First-principles data

Q: What does r²SCAN give for Mo_{In}–Si_{In} in bixbyite In2O3 (space group Ia-3, no. 206) (charge +2, C1 symmetry, local vibrational mode: the highest of 4 found about its light atoms, mainly a stretch of O-Si) (remark: its lab check passed, but had no case like this)?
A: The ²⁸Si→³⁰Si isotope shift of the harmonic frequency for the defect's Si atom is -8.1 cm⁻¹ and the ¹⁶O → ¹⁸O isotope shift of the harmonic frequency for an O atom 1.68 Å from the defect Si atom is -24.3 cm⁻¹.

Q: What does r²SCAN give for Si_{C}–C_{i} in diamond (C) (charge +1, C1 but nearly Cs symmetry, local vibrational mode: the 3rd highest of 3, mostly of atoms other than the defect's C)?
A: The ¹²C→¹³C isotope shift of the harmonic frequency for the defect's C atom is -1.7 cm⁻¹.